With PBEsol, we obtain for Cd2 Mg1 S3 in No. 36 (remark: without LO-TO splitting) an ω_max(Γ) of 356 cm⁻¹.
In the lab, unstrained Co1 Nb3 S6 (P6322) shows a band gap of 0 eV (metallic, no gap). With LDA, we obtain for Co1 Nb3 S6 in No. 182 (+3% (0001) biaxial strain, out-of-plane dimension fixed) a calculated E_gap of 0.00 eV.
With PBE, we obtain for Al1 Ga2 P3 in No. 164 a D(E) averaged from about 0.2 eV below to about 0.2 eV above EF of 0.494 states/eV per atom.
With LDA, we obtain for Ge3 O8 Zr1 in No. 65 a density ρ of 6.048 g cm⁻³, an average distance from each atom to its closest neighbor of 1.900 angstrom, an a-axis length of 6.283 angstrom, a cell length b of 6.428 angstrom, a c-axis length of 5.943 angstrom and a Ge-site bond length averaged over the 6 nearest neighbours of 1.901 angstrom.